crystal & space group & system & method & remark & result \\
\hline
quartz (SiO2) & P3_221 & Ir interstitial (Ir_i), charge 0, spin 1/2, about C1 symmetry, nucleus: O with 2 Si at 1.61 to 1.63 Å, 2.71 Å from the atom with the most spin & r2SCAN on HSE06 geometries & - & ¹⁷O quadrupole coupling constant -5.04 MHz; Voronoi spin population of the atom 0.052 electrons \\
HfO2 (hafnium oxide) & Pca2_1 & Si–Ti complex (Si_Hf–Ti_Hf), charge -3, spin 3/2, about C1 symmetry, nucleus: O with 1 Si at 1.68 Å and 2 Hf at 2.17 to 2.22 Å, 3.65 Å from the atom with the most spin & PBEsol on HSE06 geometries & a state with opposed spins is lower; the ground state is unsure; the electron may be partly the host's own; the sign means little, as η is near 1 & ¹⁷O quadrupole coupling constant 2.88 MHz \\
zircon-type ZrSiO4 & - & Y–H complex (Y_Zr–H_i), charge -1, spin 1/2, about C1 symmetry, nucleus: O with 1 Si at 1.61 Å and 2 Zr at 2.16 to 2.20 Å, 2.16 Å from the atom with the most spin & hybrid DFT (HSE06) & this charge is never the stable one; the sign means little, as η is near 1 & ¹⁷O quadrupole coupling constant -2.77 MHz; asymmetry of the EFG tensor 0.93 \\
HfZrO4 (hafnium zirconium oxide) & Pc & Sc-for-Hf substitution (Sc_Hf), polar orthorhombic phase, Hf and Zr in alternate (001) planes, charge 0, spin 1/2, about C1 symmetry, nucleus: O with 2 Zr at 2.11 to 2.22 Å, 1 Hf at 2.12 Å and 1 Sc at 2.32 Å, 2.77 Å from the atom with the most spin & r2SCAN on HSE06 geometries & a lower, rearranged state exists & ¹⁷O quadrupole coupling constant -1.56 MHz; Voronoi spin population of the atom 0.023 electrons \\